Task: estimate the r2SCAN molecular dynamics result for the recoil ejection of GeF from the surface of surface obtained by adding 3.1 HF units per nm² to clean Ge(100) with p(2×2) dimer buckling (kick along the outward normal to the group GeF as a whole, which has 3 Ge-Ge bonds to the surface and whose Ge lies 1.66 Å below the highest atom, 1.28 nm² cell at 0 K, one trajectory after a recoil of 6.811 eV).
Answer: outward z-displacement of GeF at time 14.8 fs 0.55 Å, outward z-displacement of GeF at time 29.8 fs 1.04 Å, outward z-displacement of GeF at time 46.3 fs 1.50 Å, outward z-displacement of GeF at time 67.3 fs 2.02 Å, outward z-displacement of GeF at time 89.8 fs 2.52 Å and outward z-displacement of GeF at time 115.3 fs 3.02 Å